Calculated properties

[r²SCAN+rVV10 with HSE06 band edges] CaCN₂(011̄2) (R3̄m)/BN(0001) (P6₃/mmc): valence offset (film less substrate) = 1.49 eV, conduction offset (film less substrate) = 0.830 eV
[r²SCAN+rVV10 with HSE06 band edges] ZrS₃(001) (P2₁/m)/HfS₃(001) (P2₁/m): valence offset (film less substrate) = -0.0159 eV, conduction offset (film less substrate) = 0.0124 eV
[r²SCAN+rVV10 with HSE06 band edges] BN(0001) (P6₃/mmc)/PbS(100) (Fm3̄m): valence offset (film less substrate) = -2.28 eV, conduction offset (film less substrate) = 2.80 eV
[r²SCAN+rVV10 with HSE06 band edges] Fm-3m LiCl(100) on I4/mcm BaTe2(100): valence offset (film less substrate) = -4.39 eV, conduction offset (film less substrate) = 2.43 eV
[r²SCAN+rVV10 with HSE06 band edges] R-3m KSmS2(10-14) on Pm-3m BaSnO3(110) (remark: 4f levels left out): valence offset (film less substrate) = 2.26 eV, conduction offset (film less substrate) = 2.76 eV
[r²SCAN+rVV10 with HSE06 band edges] Na₂Te(110) (Fm3̄m)/ZrO₂(100) (P4₂/nmc): valence offset (film less substrate) = 2.60 eV, conduction offset (film less substrate) = -0.372 eV
[r²SCAN+rVV10 with HSE06 band edges] La₂O₂S(0001) (P3̄m1)/AlAs(111)B (F4̄3m), coincidence cell 2: valence offset (film less substrate) = -1.20 eV, conduction offset (film less substrate) = 0.905 eV
[r²SCAN+rVV10 with HSE06 band edges] HfO₂(111) (P2₁/c)/YCuS₂(100) (Pnma): valence offset (film less substrate) = -2.52 eV, conduction offset (film less substrate) = 0.497 eV
[r²SCAN+rVV10 with HSE06 band edges] TeO₃(0001) (R3̄c)/AlPO₄(0001) (P3₁21): valence offset (film less substrate) = 0.617 eV, conduction offset (film less substrate) = -4.08 eV
[r²SCAN+rVV10 with HSE06 band edges] LaRhO₃(001) (Pnma)/AlInP₂(100) (P4̄m2) [zincblende (110)]: valence offset (film less substrate) = -0.836 eV, conduction offset (film less substrate) = -0.876 eV
[r²SCAN+rVV10 with HSE06 band edges] HfS₂(0001) (P3̄m1)/Rb₂Se(111) (Fm3̄m): valence offset (film less substrate) = -1.41 eV, conduction offset (film less substrate) = -2.19 eV
[r²SCAN+rVV10 with HSE06 band edges] R-3m KNdS2(0001) on P-3m1 MgI2(0001) (remark: 4f levels left out): valence offset (film less substrate) = 3.56 eV, conduction offset (film less substrate) = 2.49 eV
[r²SCAN+rVV10 with HSE06 band edges] Si(100) (Fd3̄m)/SrO(100) (Fm3̄m): valence offset (film less substrate) = 3.10 eV, conduction offset (film less substrate) = -0.563 eV
[r²SCAN+rVV10 with HSE06 band edges] SrTiO₃(110) (Pm3̄m)/MoO₃(100) (Pnma): valence offset (film less substrate) = 2.15 eV, conduction offset (film less substrate) = 2.28 eV
[r²SCAN+rVV10 with HSE06 band edges] SrZnO₂(001) (Pnma)/FeAs₂(010) (Pnnm): valence offset (film less substrate) = -1.97 eV, conduction offset (film less substrate) = 0.562 eV
[r²SCAN+rVV10 with HSE06 band edges] InGaZnO₄(112̄0) (R3m)/ZnPdF₆(011̄2) (R3̄): valence offset (film less substrate) = 2.49 eV, conduction offset (film less substrate) = 1.57 eV